[r²SCAN + spin-orbit coupling] Pt₈Fe₂Mo (C2/m): orbital magnetic moment of molybdenum with spins along the b axis = -0.048 μB, orbital magnetic moment of iron with spins along the b axis = 0.072 μB, Mo orbital moment for magnetization along [−0.64 0 1] = -0.048 μB, Fe orbital moment for magnetization along [−0.64 0 1] = 0.063 μB
[r²SCAN] CuMn₂Ti₃ (P4/mmm): mean spins by Hirshfeld partitioning (Mn) = 2.43 μB
[r²SCAN + spin-orbit coupling] Ir₅CoFe₄ (Pmmm): orbital magnetic moment of cobalt with spins along the b axis = 0.041 μB
[r²SCAN + spin-orbit coupling] MnMgP (P4/nmm): Mn orbital moment for magnetization along [0 −0.22 1] = 0.018 μB, orbital magnetic moment of manganese with spins along the a axis = 0.014 μB
[r²SCAN+U shifted to the HSE06 gap] Ti₂Mn₂BiSr₃O₁₂ (C2/m): refractive index n (λ = 589 nm) = 2.85
[r²SCAN+rVV10 and r²SCAN] SiTe2 (I-42d): polaron effective mass m*p (electron) = 0.50 m₀
[r²SCAN] SnGe₂Si (I4̄2d), neutral Sn vacancy (VSn), Sn-rich limit (remark: ends as Si on Sn's site beside a vacancy of Si): formation enthalpy = 2.85 eV
[HSE] RhSbS₃ (Pnma), S vacancy (VS), 4c site (0.17, 0.25, 0.49): (+2/0) transition level above the valence band = 0.34 eV, (+2/0) transition level below the conduction band = 0.90 eV, (0/-2) transition level above the valence band = 0.67 eV, (0/-2) transition level below the conduction band = 0.57 eV
[r²SCAN+U] RbCrS₂O₈ (P3̄), T = 600 K: four-phonon share of heat-carrying phonon scattering in per cent = 25, percentage contribution of tunneling to thermal conductivity = 26
[r²SCAN + spin-orbit coupling] MnFeGe (P-62m): μ_orb of Mn (spins ∥ c) = 0.030 μB, orbital magnetic moment of manganese with spins along the a axis = 0.017 μB, orbital magnetic moment of iron with spins along the a axis = 0.064 μB
[r²SCAN with HSE06 band edges] KMgP3O9 (P-6c2), K on Mg's site, in the growth that favours it most (remark: further charges may be stable): ΔEf(q = 0) with the Fermi energy at the VBM = 2.33 eV, ΔEf(q = -1) with the Fermi energy at the VBM = 4.03 eV
[r²SCAN] Be₂TeSe (P4̄m2) (remark: signs depend on the cell's orientation): ionic Pockels tensor component r51^ion = 0.87 pm/V, ionic Pockels tensor component r13^ion = 0.77 pm/V
[r²SCAN + spin-orbit coupling] TiMn3Ga2C2 (P3m1): orbital magnetic moment of titanium with spins along the a axis = -0.010 μB
[r²SCAN] Ca3Au2Al7 (R-3m), 197Au Mössbauer spectrum: quadrupole splitting (QS) at the Au site = -1.68 mm/s, electric field gradient Vzz at Au = -15.8 ×10²¹ V/m², electric field gradient asymmetry η at the gold nucleus = 0.00
[r²SCAN+U] Sm₂CoS₂O₁₄Te₂ (P1̄), T = 300 K: four-phonon share of heat-carrying phonon scattering in per cent = 9, percentage contribution of tunneling to thermal conductivity = 11
[r²SCAN] tetragonal cerium dicarbide (I4/mmm): lowest plasmon frequency = 14.16 eV, hyperbolic bandwidth = 0.00 eV